Relaxed structures from a DFT study of Si on C's site next to Si on C's site in SiC (P63mc); 4H polytype, on the C site with 4 Si at 1.89 Å and the C site with 4 Si at 1.88 to 1.90 Å

They can include metastable forms, forms that only their symmetry keeps from distorting, and reference structures, such as a clean host or a free molecule. Many lattices were held, and may come from another functional. Learned potentials proposed many of the starting structures, and made any amorphous part.

A supercell with the defect (78 C and 82 Si atoms), relaxed in r2SCAN:
160
Lattice="-6.1558 10.6622 0 7.6948 -2.6655 -10.0772 -12.3116 -5.3311 0" pbc="T T T"
Si 0.007 -5.324 -10.068
Si -4.62 -2.676 -10.067
Si -1.526 -2.66 -10.073
Si -6.155 -0.001 -10.069
Si -3.078 -0.007 -10.07
Si -7.696 2.667 -10.063
Si -4.613 2.666 -10.071
Si 1.549 2.672 -10.068
Si -3.074 5.33 -10.075
C -6.265 -5.224 -8.281
C -2.969 -5.214 -8.271
C -7.712 -2.652 -8.2
C -4.621 -2.667 -8.178
C 1.515 -2.658 -8.194
C 4.54 -2.663 -8.187
C -1.514 -2.624 -8.19
C -9.209 -0.045 -8.187
C -6.152 -0.001 -8.181
C -3.08 -0.006 -8.186
C 0.005 0.016 -8.195
C 3.066 0.007 -8.197
C -1.543 2.639 -8.192
Si -10.778 2.68 -8.193
C -7.62 2.672 -8.17
C -4.587 2.666 -8.186
C 1.542 2.672 -8.184
C -6.142 5.343 -8.183
C -3.079 5.33 -8.188
C -0.035 5.273 -8.186
Si -4.618 -5.874 -7.791
Si -6.197 -3.516 -7.562
Si -3.036 -3.497 -7.564
Si -0.004 -3.543 -7.556
Si -7.688 -0.911 -7.558
Si -4.617 -0.892 -7.556
Si -1.527 -0.865 -7.562
Si 1.53 -0.881 -7.566
Si 4.598 -0.879 -7.563
Si -6.107 1.78 -7.552
Si -3.071 1.763 -7.559
Si 0.005 1.781 -7.563
Si 3.073 1.781 -7.561
Si -4.609 4.443 -7.557
Si -1.56 4.398 -7.562
Si -7.675 4.459 -7.552
Si -3.126 7.112 -7.562
Si -9.028 1.666 -7.454
Si 1.538 4.444 -7.546
Si -0.216 6.987 -7.458
C -7.767 -6.228 -5.663
C -9.241 -3.556 -5.665
C -6.194 -3.511 -5.664
C -3.036 -3.493 -5.668
C -10.773 -0.891 -5.651
C -7.687 -0.907 -5.66
C -4.622 -0.899 -5.667
C -1.534 -0.864 -5.669
C 1.512 -0.888 -5.672
C -6.141 1.77 -5.659
C -3.083 1.76 -5.667
C 0 1.781 -5.67
Si -10.77 4.428 -5.665
C -7.617 4.443 -5.653
C -4.591 4.437 -5.664
C -1.556 4.402 -5.669
C -6.15 7.113 -5.663
C -3.089 7.103 -5.669
C -12.405 1.667 -5.586
C -9.148 1.678 -5.584
Si -3.089 -0.011 -5.052
Si -1.55 2.645 -5.05
Si -7.71 -2.654 -5.033
Si -4.618 -2.673 -5.041
Si -1.517 -2.628 -5.046
Si -9.204 -0.059 -5.002
Si -6.153 -0.008 -5.039
Si -0.007 0.011 -5.048
Si 3.036 -0.004 -5.047
Si -10.776 2.39 -4.97
Si -7.665 2.662 -5.006
Si -4.609 2.66 -5.041
Si 1.536 2.665 -5.047
Si -6.106 5.335 -5.036
Si -3.068 5.326 -5.045
Si -0.035 5.256 -5.004
Si -4.615 7.998 -5.05
Si -1.568 7.989 -5.007
Si -6.36 -5.225 -4.935
Si -9.025 5.449 -4.938
C -9.232 -5.335 -3.161
C -10.77 -2.66 -3.163
C -4.618 -2.674 -3.152
C -6.159 -0.006 -3.151
C -3.094 -0.012 -3.172
C -0.002 0 -3.16
C -4.619 2.662 -3.158
C -1.546 2.665 -3.171
C -3.071 5.335 -3.16
C -7.696 7.995 -3.165
C -4.603 7.993 -3.17
C -7.697 -2.672 -3.145
C -12.315 -0.025 -3.124
C -9.231 -0.015 -3.126
C -10.775 2.618 -3.097
C -13.859 2.666 -3.128
C -7.683 2.669 -3.131
C -12.351 5.347 -3.071
C -9.19 5.35 -3.075
C -6.14 5.336 -3.145
Si -10.755 -4.434 -2.558
Si -1.568 0.891 -2.567
Si -6.15 8.859 -2.566
Si -7.717 -4.434 -2.472
Si -12.316 -1.795 -2.52
Si -9.223 -1.781 -2.517
Si -6.155 -1.782 -2.518
Si -3.076 -1.782 -2.526
Si -13.849 0.881 -2.509
Si -10.773 0.853 -2.475
Si -7.691 0.886 -2.513
Si -4.621 0.886 -2.525
Si -12.316 3.545 -2.504
Si -9.227 3.546 -2.51
Si -15.394 3.558 -2.512
Si -6.147 3.56 -2.512
Si -3.086 3.558 -2.542
Si -10.77 6.22 -2.506
Si -7.664 6.231 -2.479
Si -4.605 6.223 -2.522
C -10.736 -4.423 -0.686
C -1.581 0.904 -0.696
C -3.102 3.571 -0.665
C -6.152 8.832 -0.704
C -12.313 -1.786 -0.631
C -9.205 -1.763 -0.644
C -6.149 -1.777 -0.624
C -13.849 0.886 -0.617
C -10.773 0.871 -0.596
C -7.69 0.896 -0.625
C -4.621 0.89 -0.63
C -9.236 3.548 -0.619
C -15.389 3.559 -0.615
C -12.31 3.55 -0.612
C -6.155 3.563 -0.622
C -13.858 6.226 -0.592
C -10.768 6.219 -0.616
C -7.681 6.222 -0.599
C -4.611 6.225 -0.629
C -9.231 8.883 -0.627
Si -0.003 -0.017 -0.265
Si -10.738 -2.646 -0.052
Si -1.578 2.682 -0.062
Si -6.158 0.002 -0.003
Si -3.085 -0.003 -0.007
Si -7.692 2.671 -0.002
Si -4.622 2.67 -0.009
Si -9.23 5.325 0
Si -3.083 5.335 -0.008
Si -7.693 7.997 0.001
Si -4.615 7.997 -0.004
